Au2Al [Pnma] by DFT (r2SCAN) => density 14.01 g/cm³, cohesive energy 3.75 eV/atom, states at Fermi level 0.208 per eV per atom
Sm4EuNi3C [Pmmn] by DFT (r2SCAN) => volume 23.5 Å³ per atom
ZnGa(CN₂)N [P4̄2₁m, tetragonal] by HSE06+D3 => computed band gap 3.35 eV
LuIrO4 [Pnma] by DFT (r2SCAN) => energy of formation -2.04 eV per atom
Mg₅B₄ [P3̄m1, trigonal], compare: mixture by BEEF-vdW against the same mixture relaxed again => energy in BEEF-vdW above the mixture of its competing phases 15 meV per atom
Ca3ZrGe3TeO14 [R-3m] by DFT (r2SCAN) => density 5.29 g/cm³, cohesive energy 5.44 eV/atom
NaAl₅P₄Te₂ [I4̄m2, tetragonal] by DFT (r2SCAN) => energy of formation -0.73 eV per atom
Cu₃IrO₅ [P1̄, triclinic] by DFT (r2SCAN) => volume 11.1 Å³ per atom